Computed values

BaScAu2 (space group P4/mmm) was studied in PET-OMat-S (machine-learned potential), where its C44 equals 19.85 GPa, its Voigt-Reuss-Hill Poisson ratio ν_VRH equals 0.334, its longitudinal acoustic velocity (polycrystalline average) equals 3.021 km/s, its polycrystalline shear wave velocity equals 1.507 km/s and its Debye temperature ΘD from the average sound velocity equals 171.5 K.
C1 Ga1 O1 Y1 (space group R-3m) was studied in MACE-MPA-0 (machine-learned potential), where its C44 equals 62.81 GPa, its Voigt-Reuss-Hill Poisson ratio ν_VRH equals 0.282, its longitudinal acoustic velocity (polycrystalline average) equals 6.282 km/s, its polycrystalline shear wave velocity equals 3.461 km/s and its Debye temperature ΘD from the average sound velocity equals 480.5 K.
Within SevenNet-0 (machine-learned potential), Ir1 Rh1 Sn1 Ti1 (space group I-4m2) is found to have a C44 of 50.68 GPa, a Voigt-Reuss-Hill Poisson ratio ν_VRH of 0.408, a longitudinal acoustic velocity (polycrystalline average) of 4.355 km/s, a polycrystalline shear wave velocity of 1.719 km/s and a Debye temperature ΘD from the average sound velocity of 230.0 K.
SrCaSb (space group I4/mmm) was studied in LDA+SOC, where its C44 equals 22.72 GPa, its Voigt-Reuss-Hill Poisson ratio ν_VRH equals 0.213, its longitudinal acoustic velocity (polycrystalline average) equals 4.134 km/s, its polycrystalline shear wave velocity equals 2.497 km/s and its Debye temperature ΘD from the average sound velocity equals 259.2 K.
Within PET-OMat-S (machine-learned potential), Bi2 Ga1 In2 P1 (space group P3m1) is found to have a C44 of 16.17 GPa, a Voigt-Reuss-Hill Poisson ratio ν_VRH of 0.298, a longitudinal acoustic velocity (polycrystalline average) of 3.146 km/s, a polycrystalline shear wave velocity of 1.687 km/s and a Debye temperature ΘD from the average sound velocity of 174.3 K.
Ta3Al2 (space group P4/mbm) was studied in EAM (force field), where its C44 equals 61.11 GPa, its Voigt-Reuss-Hill Poisson ratio ν_VRH equals 0.393, its longitudinal acoustic velocity (polycrystalline average) equals 4.377 km/s, its polycrystalline shear wave velocity equals 1.840 km/s and its Debye temperature ΘD from the average sound velocity equals 238.6 K.
Al1 Ga1 Pt5 (space group P4/mmm) was studied in PET-OMat-S (machine-learned potential), where its C44 equals 86.26 GPa, its Voigt-Reuss-Hill Poisson ratio ν_VRH equals 0.345, its longitudinal acoustic velocity (polycrystalline average) equals 4.073 km/s, its polycrystalline shear wave velocity equals 1.980 km/s and its Debye temperature ΘD from the average sound velocity equals 262.8 K.
Within PET-MAD-S 1.6 (machine-learned potential), C1 Nb1 Sn1 W1 (space group P-6m2) is found to have a C44 of 92.03 GPa, a Voigt-Reuss-Hill Poisson ratio ν_VRH of 0.285, a longitudinal acoustic velocity (polycrystalline average) of 4.796 km/s, a polycrystalline shear wave velocity of 2.627 km/s and a Debye temperature ΘD from the average sound velocity of 351.8 K.
Within Stillinger-Weber (force field), Hg2 Se1 Te3 Zn2 (space group P-4m2) is found to have a C44 of 23.80 GPa, a Voigt-Reuss-Hill Poisson ratio ν_VRH of 0.341, a longitudinal acoustic velocity (polycrystalline average) of 3.251 km/s, a polycrystalline shear wave velocity of 1.598 km/s and a Debye temperature ΘD from the average sound velocity of 173.2 K.
Within PET-OMat-S (machine-learned potential), N1 Sn1 Ti2 (space group R3m) is found to have a C44 of 83.23 GPa, a Voigt-Reuss-Hill Poisson ratio ν_VRH of 0.282, a longitudinal acoustic velocity (polycrystalline average) of 6.074 km/s, a polycrystalline shear wave velocity of 3.344 km/s and a Debye temperature ΘD from the average sound velocity of 455.3 K.
RuPt4 (space group I4/m) was studied in SevenNet-l3i5 (machine-learned potential), where its C44 equals 92.90 GPa, its Voigt-Reuss-Hill Poisson ratio ν_VRH equals 0.375, its longitudinal acoustic velocity (polycrystalline average) equals 4.293 km/s, its polycrystalline shear wave velocity equals 1.922 km/s and its Debye temperature ΘD from the average sound velocity equals 260.5 K.
Ge2 Hf1 Ti1 (space group R-3m) was studied in PET-MAD-S 1.6 (machine-learned potential), where its C44 equals 106.0 GPa, its Voigt-Reuss-Hill Poisson ratio ν_VRH equals 0.284, its longitudinal acoustic velocity (polycrystalline average) equals 4.800 km/s, its polycrystalline shear wave velocity equals 2.638 km/s and its Debye temperature ΘD from the average sound velocity equals 332.5 K.
Within SevenNet-l3i5 (machine-learned potential), Cu6 Se6 Te1 (space group R-3m) is found to have a C44 of 21.39 GPa, a Voigt-Reuss-Hill Poisson ratio ν_VRH of 0.292, a longitudinal acoustic velocity (polycrystalline average) of 3.316 km/s, a polycrystalline shear wave velocity of 1.797 km/s and a Debye temperature ΘD from the average sound velocity of 214.5 K.
InBiTe2 (space group R-3m) was studied in rev-vdW-DF2, where its C44 equals 33.86 GPa, its Voigt-Reuss-Hill Poisson ratio ν_VRH equals 0.228, its longitudinal acoustic velocity (polycrystalline average) equals 2.920 km/s, its polycrystalline shear wave velocity equals 1.733 km/s and its Debye temperature ΘD from the average sound velocity equals 175.1 K.
S2 Se4 Sn3 (space group P3m1) was studied in SevenNet-l3i5+D3(BJ) (machine-learned potential), where its C44 equals 8.91 GPa and its Voigt-Reuss-Hill Poisson ratio ν_VRH equals 0.276.
Within vdW-DF2, Na2 O1 Te1 Zn1 (space group P4/mmm) is found to have a C44 of 32.73 GPa, a Voigt-Reuss-Hill Poisson ratio ν_VRH of 0.267, a longitudinal acoustic velocity (polycrystalline average) of 3.900 km/s, a polycrystalline shear wave velocity of 2.200 km/s and a Debye temperature ΘD from the average sound velocity of 269.2 K.
Within rigid-ion Morse (force field), Sc2SrSnO6 (space group R3) is found to have a C44 of 72.17 GPa, a Voigt-Reuss-Hill Poisson ratio ν_VRH of 0.298, a longitudinal acoustic velocity (polycrystalline average) of 7.045 km/s, a polycrystalline shear wave velocity of 3.778 km/s and a Debye temperature ΘD from the average sound velocity of 535.0 K.
Within PET-OMat-S (machine-learned potential), Cu1 Sr2 Zn1 (space group R3m) is found to have a C44 of 11.34 GPa, a Voigt-Reuss-Hill Poisson ratio ν_VRH of 0.258, a longitudinal acoustic velocity (polycrystalline average) of 2.971 km/s, a polycrystalline shear wave velocity of 1.698 km/s and a Debye temperature ΘD from the average sound velocity of 175.6 K.
K1 Li1 S1 (space group P4/nmm) was studied in DFT-PBEsol, where its C44 equals 16.20 GPa, its highest Gamma-point phonon wavenumber of the calculated cell equals 410.5 1/cm, its Voigt-Reuss-Hill Poisson ratio ν_VRH equals 0.241, its longitudinal acoustic velocity (polycrystalline average) equals 5.220 km/s, its polycrystalline shear wave velocity equals 3.049 km/s and its Debye temperature ΘD from the average sound velocity equals 364.8 K.
Within PET-OMat-S (machine-learned potential), Ag3 Ca1 Zn2 (space group P6/mmm) is found to have a C44 of 24.97 GPa, a Voigt-Reuss-Hill Poisson ratio ν_VRH of 0.319, a longitudinal acoustic velocity (polycrystalline average) of 3.806 km/s, a polycrystalline shear wave velocity of 1.962 km/s and a Debye temperature ΘD from the average sound velocity of 240.2 K.
Within PET-OMat-S (machine-learned potential), Cs2ZnGeTe4 (space group I-42m) is found to have a C44 of 5.48 GPa, a Voigt-Reuss-Hill Poisson ratio ν_VRH of 0.286, a longitudinal acoustic velocity (polycrystalline average) of 2.307 km/s, a polycrystalline shear wave velocity of 1.262 km/s and a Debye temperature ΘD from the average sound velocity of 123.3 K.
Within PET-OMAD-S (machine-learned potential), xenotime YPO4 (space group I41/amd) is found to have a C44 of 72.04 GPa, a Voigt-Reuss-Hill Poisson ratio ν_VRH of 0.301, a longitudinal acoustic velocity (polycrystalline average) of 7.327 km/s, a polycrystalline shear wave velocity of 3.905 km/s and a Debye temperature ΘD from the average sound velocity of 569.2 K.
Au4 Ni3 (space group I4/mmm) was studied in EAM (force field), where its C44 equals 62.79 GPa, its Voigt-Reuss-Hill Poisson ratio ν_VRH equals 0.399, its longitudinal acoustic velocity (polycrystalline average) equals 3.466 km/s, its polycrystalline shear wave velocity equals 1.421 km/s and its Debye temperature ΘD from the average sound velocity equals 196.5 K.
Within PET-OMat-S (machine-learned potential), TaNi2As2 (space group P-3m1) is found to have a C44 of 9.41 GPa and a Voigt-Reuss-Hill Poisson ratio ν_VRH of 0.415.